Computed values

With HISS, we obtain for the (110) surface plane of Sc3Rh2Al [P4/mmm] (4.6 Å thin film) a work function of 3.70 eV.

Calculations on Ge-site Ga (Ga(Ge)) (site 1 of 3) in Pt2Ni12Ge7 [P-6] (substitution level 1/14) with r²SCAN yield a substitution energy of 0.03 eV.

With BLYP, we obtain for neutral N at an interstitial site (N(i)) in Pt2PdSi4 [R-3m] (relative to the pure elements, supercell of 28 atoms) (remark: doubtful: it includes the strain energy of another functional's geometry) an E_f of 1.21 eV.

With SevenNet-0 (machine-learned potential), we obtain for AgGaSeS [Pc] a formation energy of -0.49 eV per atom.

With r2SCAN+rVV10, we obtain for O-site Br (Br(O)) in CdI2-type NiO2 (doped with 8.33% bromine) a net spin magnetization integrated over the cell of 1 Bohr magnetons and a largest atomic spin magnetic moment of 0.309 Bohr magnetons.

With MS0, we obtain for MgCe6Sn [P4/mmm] (remark: doubtful) a V/N of 27.6 Å^3/atom.

With HSE, we obtain for the (010) surface plane of CuIn2Sn2 [C2/c] (11.5 Å thin film) a work function of 3.97 eV.

Calculations on the (100) surface of Ru2CuAl6 [C2/m] (4.2 Å film) with MACE-MPA-0 (machine-learned potential) yield a surface energy γ of 1.52 J/m2.